- hydroxylated β-Ga2O3(010) surface (5.8 terminal OH nm⁻², 5.8 bridging OH nm⁻²), reaction O-H* + Sn(tBu)(NMe2)3 → O-Sn(tBu)(NMe2)2* + HNMe2 (first ligand exchange), surface cell area 1.37 nm²: r2SCAN+rVV10 (remark: other bonds change too) H-N distance at the transition state (a bond that the reaction forms) 1.35 Å, Sn-O distance at the transition state (a bond that the reaction forms) 3.32 Å, O-H distance at the transition state (a bond that the reaction breaks) 1.15 Å, Sn-N distance at the transition state (a bond that the reaction breaks) 2.13 Å, lower bound on the transition state's imaginary frequency 240 cm-1